Simulation summary

r2SCAN on r2SCAN+rVV10 geometries gives a surface W atom (bonded to O and 10 W, and to N of the adsorbate; 1.0 Å below the adsorbate-free surface's top heavy atom; one of 2 alike) beside the adsorbed product of the step Hf(NMe2)4 → Hf(NMe2)3* + NMe2* on W(110), with half a layer of O in threefold hollows (2×1) (coverage 0.88 per nm²) (remark: the product may have lower forms) a Q_Bader of W (ground state) of 0.45 e and a final-state Bader charge of W, including the core-hole charge of -0.12 e.